Q: What does r²SCAN give for ordered Nd2Te0.5Se2.5 [I-4, No. 82] (remark: 4f levels left out)?
A: The calculated band gap is 1.63 eV.